First-principles data

| formula | symmetry | system | method | remark | result |
|---|---|---|---|---|---|
| Na2Ag2ThS4 | C2/m | - | PBEsol | - | hole effective mass (harmonic mean over directions) 0.707 m_e; G_H 16.72 GPa; E_Hill 43.57 GPa; Poisson's ratio (Hill) 0.303; polycrystalline longitudinal sound velocity 3.378 km s⁻¹ |
| tetragonal Mo4CuGa | #97 | - | r2SCAN | - | calculated band gap 0.00 eV |
| rhombohedral ordered Cd0.6Hg0.4S | #160 | - | r2SCAN | doubtful: two programs disagree under PBEsol | κ_ph ∥ c at 300 K 0.816 W/mK |
| cubic Ba3PCl3 | #221 | - | PET-OMAD-S (machine-learned potential) | - | polycrystalline longitudinal sound velocity 3.873 km s⁻¹; polycrystalline transverse sound velocity 2.215 km s⁻¹; Debye temperature Θ_D from the average sound velocity 221.8 K |
| double perovskite Sr2AlNbO6 | - | +1.5% uniaxial strain along [111] | r2SCAN | - | volume 11.9 Å³ per atom |
| Cu3Au-type Pt3In | - | +1.5% uniaxial strain along [111] | optB88-vdW | - | lowest optical-branch frequency at the BZ center (negative for an imaginary mode) 88.15 1/cm |
| cubic TiNbMoCu | #216 | -1% biaxial strain in the (001) plane | HSEsol | - | average DOS within approximately ±0.2 eV of the Fermi level 0.736 states/eV per atom; avg. Fermi velocity v_F 4.192 10⁵ m/s; elastic strain energy 1.653 meV per atom; average in-plane stress (σ_xx + σ_yy)/2 (tensile > 0) -1.952 GPa |
| orthorhombic V2Zn5Pt | #21 | - | PET-OMat-S (machine-learned potential) | - | G_H 42.97 GPa; E_Hill 115.0 GPa; Poisson's ratio (Hill) 0.338; polycrystalline longitudinal sound velocity 4.437 km s⁻¹; polycrystalline transverse sound velocity 2.194 km s⁻¹; Debye temperature Θ_D from the average sound velocity 300.6 K |